bare, unpassivated (0001) surface of the α polymorph of Al$_{2}$O$_{3}$, surface Al atom (bonded to 6 O; 0.7 Å below the adsorbate-free surface's top heavy atom) beside reacted SiH3Cl (split into SiH3 (on O) and Cl (on Al)), adsorbed at an areal density of 0.73/nm² | HSE06 ΔSCF on r2SCAN+rVV10 geometries (remark: its lab check passed, but had no case like this; other products may be lower) | XPS chemical shift of Al 2p3/2 from the substrate component: 0.07 eV